Calculations on Ni4Pt5Rh (space group P4/mmm) with DFT (PBEsol) yield a magnetization M of 0.35 μB per atom.